Q: What does r2SCAN+U give for CuVO3 in P-1?
A: The calculated energy band gap is 1.34 eV.

Task: estimate the G0W0 with the Bethe-Salpeter equation (from r2SCAN) result for the zinc vanadium nitride Zn₂VN₃ in Cmc2₁.
Answer: lowest direct exciton energy (G0W0+BSE) 2.43 eV and calculated Eb of the optical-gap exciton 0.16 eV

Q: What does r²SCAN give for the bismuth titanium niobium oxide BiTiNbO₆ in Pna2₁?
A: The total magnetic moment per atom is 0.00 Bohr magnetons per atom.

Task: estimate the r²SCAN result for a (213̄0) slab of HfZr intermetallic in P6̄m2.
Answer: γ_surf 2.12 J m-2